polar orthorhombic (Pca21) Hf0.5Zr0.5O2 with Cr on 18.8% of the cation sites and compensating vacancies on 4.69% of the O sites, stress-free, one quasi-random Hf13Zr13Cr6O61 cell
functional: r2SCAN+rVV10
mean Bader charge of Cr: 1.87 e
mean Bader charge of Hf: 2.71 e
mean Bader charge of Zr: 2.68 e
mean Bader charge of O: -1.33 e